At the TASK level, Al on Ga's site with added F near the interface of amorphous SiO2 on amorphous InGaZnO4 (model 2) (4.1 Å into the amorphous InGaZnO4 from interface 1) (remark: one site in one model; a metastable level in HSE06; the glass itself may hold the carrier; includes a wider rearrangement of the stack; the same calculation in HSE06 missed its lab check) shows a (+1/0) charge transition level above the VBM of amorphous InGaZnO4 of 0.33 eV.

According to r²SCAN, interstitial O near the interface of amorphous Al2O3 on amorphous InGaZnO4 (1.5 Å into the amorphous InGaZnO4 from interface 1, bonded to 1 O at charge +2, bonded to 1 Al + 1 Ga at charge -2) (remark: one site in one model; one charge is only metastable; the glass itself may hold the carrier; includes a wider rearrangement of the stack; the defect moves or rebonds away from this site; not converged with the cell's size; its depth differs with its charge; the same calculation in HSE06 missed its lab check) has a (-1/-2) charge transition level above the VBM of amorphous InGaZnO4 of -0.93 eV.